gas-phase DEA reaction InFBr$_{2}$ + e⁻ → InFBr + Br⁻ by B2GP-PLYP-D3(BJ)//ωB97X-D3(BJ) (remark: not checked against measurements) → minimum energy thermochemically required for the reaction at 0 K -0.12 eV
TiN(001)/m-HfO$_{2}$(010)/TiN(001) (+3.7 O/nm²), added O atom (bonded to 2 Ti at 1.94 to 2.03 Å and 1 Hf at 1.99 Å; 1.7 Å into the monoclinic HfO2(010) from the electrode's outer plane) at interstitial O (1.7 Å into the monoclinic HfO2(010) from the electrode's outer plane) in a stack by r²SCAN ΔSCF (remark: atoms' shifts narrowly missed their lab check; one small model of the interface; includes a wider rearrangement of the stack; the shift's zero is unsure by a few tenths of an eV) → O 1s CLS vs. the average BE 3–5.5 Å from the metal in defect-free m-HfO$_{2}$(010) -0.86 eV
gaseous WH2, name: tungsten dihydride by binary-encounter-Bethe (BEB) theory on Hartree-Fock orbitals with an ωB97M-V threshold (remark: not checked against measurements; Hartree-Fock's electronic state may differ from DFT's) → peak total electron-impact ionisation cross-section 7.07 Å², position of the maximum in the electron ionisation cross-section 60 eV
amorphous Si3N4 with 4.3 NH2 and 4.3 NH per nm², reaction [C2H3O2]* + Ru(cymene)(chd) → [C2H3O2]Ru(cymene)* + chd (Ru(cymene)(chd) = (1,3-cyclohexadiene)(p-cymene)ruthenium) at a full inhibitor layer of acetic acid (bound by AcOH + NH2* → C2H3O2* + NH3; 4.3 per nm²), 1.16 nm² cell by rev-vdW-DF2//r²SCAN+rVV10 (remark: not checked against measurements; from a constrained structure, not a true saddle; its edge-sharing tetrahedra may be unusually reactive; one patch of a glass that a learned potential made; the slab has a lower form; the true top may be higher) → E$_{TS}$ − E(separated reactants) 2.61 eV, surface reaction barrier starting from the adsorbed state 3.46 eV
Si(111) with a monolayer of H (one on each outermost Si atom), etch step (*Si)GeH2Cl + HCl(g) → *SiH + GeH2Cl2(g) (HCl breaking the last Ge-Si back bond), simulation cell of 1.15 nm² by r²SCAN+rVV10 → Ge-Cl distance at the transition state (a bond that the reaction forms) 2.76 Å, Si-H distance at the transition state (a bond that the reaction forms) 1.72 Å, scissile Cl–H bond length in the transition structure 1.89 Å, scissile Ge–Si bond length in the transition structure 2.75 Å, TS imaginary frequency (lower bound) 585 cm⁻¹
wurtzite AlN (space group P63mc), Mg on Al's site, charge -1, no free-carrier scattering, 1e20 defects/cm³ by HSE06 (partly with r²SCAN force constants) + T-matrix and Boltzmann transport (remark: the same calculation in r2SCAN missed its lab check on dopants that give free carriers) → average phonon-defect scattering rate at 2 THz due to the mass difference only 0.0011 ns⁻¹, average phonon-defect scattering rate at 3 THz due to the mass difference only 0.0059 ns⁻¹, average phonon-defect scattering rate at 4 THz due to the mass difference only 0.020 ns⁻¹, average phonon-defect scattering rate at 6 THz due to the mass difference only 0.13 ns⁻¹, average phonon-defect scattering rate at 8 THz due to the mass difference only 0.95 ns⁻¹, average phonon-defect scattering rate at 12 THz due to the mass difference only 1.8 ns⁻¹
the Σ3 (11-1)/(-1-15)[1-10] asymmetric tilt grain boundary in fcc Cu by LAK + Landauer transport (remark: the same calculation in r2SCAN missed its lab check; a lower structure may exist) → resistance–area product (RA) 0.122 fΩ m², average electron reflection coefficient, incident from the (11-1) grain 11.6 %, average electron reflection coefficient, incident from the (-1-15) grain 12.5 %, Landauer G/A 0.9865 ×10¹⁵ S/m²
adsorption of OH on fluorinated anatase TiO$_{2}$(101) bearing 5.2 terminal and 5.2 bridging F per nm², non-dissociative adsorption, θ = 0.86 nm⁻² by r²SCAN+rVV10 → adsorption-induced deformation energy of the surface 0.67 eV, ΔE$_{def}$ of the adsorbate 0.00 eV, adsorbate-surface interaction energy E$_{int}$ at the adsorbed geometry -0.98 eV, nonlocal dispersion contribution to the adsorption energy -0.13 eV, ZPE change on adsorption 0.12 eV, highest adsorbate harmonic frequency 3643 cm⁻¹
bare Ru(0001), surface Ru atom (bonded to 9 Ru, and to O of the adsorbate; level with the adsorbate-free surface's top heavy atom; one of 2 alike) beside intact adsorbed SO2, coverage 0.99 per nm² by PBEsol ΔSCF on r²SCAN+rVV10 geometries → Ru 3d5/2 XPS peak position on a Fermi-referenced binding-energy scale calibrated with one measured line 279.88 eV, Ru 3d5/2 CLS relative to the substrate component -0.11 eV
amorphous multicomponent oxide with In, Ga and Zn cations in a mole ratio of 1:3:2, Ga atom (bonded to 4 O; 3.69 Å from the defect) at an O vacancy holding one H (charge -1; as H on metal; the missing O was bonded to 3 Ga; nearest metals Ga at 1.4 Å, In at 2.1 Å, Zn at 2.4 Å, Ga at 3.3 Å and Ga at 3.4 Å) by DFT (r2SCAN) (remark: not checked against measurements; a learned potential made the glass; metals trap two of the electrons, and in HSE06 such forms are almost never as stable as charge +1; without the cell's charged background, about 0.2 eV higher per unit of positive charge; with the core hole its sign may differ) → Ga 1s binding energy shift in the initial-state approximation, relative to the Ga mean in the pristine film -0.22 eV, initial-state chemical shift of the Ga 1s XPS binding energy from the same atom's defect-free value -0.07 eV
amorphous Al2O3 with 7.2 OH per nm², reaction [C2H3O2]* + Mo(cht)(CO)3 → [C2H3O2]Mo(cht)(CO)2* + CO (Mo(cht)(CO)3 = tricarbonyl(cycloheptatriene)molybdenum) at a full inhibitor layer of acetic acid (bound by AcOH + OH* → C2H3O2* + H2O; 5.4 per nm²), less one molecule per cell,, 1.11 nm² cell by r²SCAN+rVV10 (remark: not checked against measurements; from a constrained structure, not a true saddle; one patch of a glass that a learned potential made; the reference layer relaxed to a lower form; the slab has a lower form) → E$_{TS}$ − E(separated reactants) 0.89 eV, surface reaction barrier starting from the adsorbed state 1.76 eV
surface reaction C$_{2}$H$_{5}$_ads → C$_{2}$H$_{4}$_ads + H_ads on CoAl(110), Al/Co termination by harmonic transition-state theory on RPBE//rev-vdW-DF2 → log10 of the forward rate constant in s⁻¹ at 200 °C 9.7, log10 of the forward rate constant in s⁻¹ at 300 °C 10.1, log10 of the forward rate constant in s⁻¹ at 400 °C 10.4, base-10 logarithm of the per-site reverse rate constant in s⁻¹ at 300 °C and unit coverages 5.1
bilayer of a-HfO$_{2}$ on top of a-InGaZnO$_{4}$, O atom (bonded to 1 Ga at 1.84 Å and 2 In at 2.12 to 2.17 Å; 5.5 Å from the defect's centre; 3.4 Å into the amorphous InGaZnO4 from the interface) at an O vacancy (charge 0; 6.5 Å into the amorphous InGaZnO4 from the interface) in a stack by HSE06 ΔSCF (remark: atoms' shifts narrowly missed their lab check; one small model of the interface) → O 1s binding energy shift with respect to the same atom without the defect -0.09 eV
amorphous multicomponent oxide with In, Ga and Zn cations in a mole ratio of 3:1:1, In atom (bonded to 6 O; 3.57 Å from the defect) at interstitial H (charge -1; as H on metal; nearest metals Ga at 1.6 Å, Ga at 2.1 Å, Ga at 3.1 Å, In at 3.2 Å and In at 3.2 Å) by DFT (r2SCAN) (remark: such values missed their lab check, which had only other elements; a learned potential made the glass; usually not the lowest form at this charge) → ¹¹⁵In quadrupole coupling C_Q (eQV_zz/h) -231 MHz, quadrupolar asymmetry 0.88
the gas-phase dissociative ionization e⁻ + Ta(NtBu)(NEtMe)3 → Ta(NEtMe)3⁺ + NtBu + 2 e⁻ by r²SCAN-D4//ωB97X-D3(BJ) (remark: not checked against measurements) → minimum energy thermochemically required for the reaction at 0 K 10.72 eV
SiH$_{3}$SiH$_{2}$ adsorbed on the SiCl-precovered Si-terminated CoSi$_{2}$(111) surface (5.4 SiCl/nm²), in-plane cell area 1.12 nm² by optB88-vdW//rev-vdW-DF2 (remark: the same calculation in rev-vdW-DF2 missed its lab check on clean surfaces; a bond is so stretched that an adsorbate may be little more than its pieces) → adsorption energy relative to that on the clean surface (positive = destabilized) 0.25 eV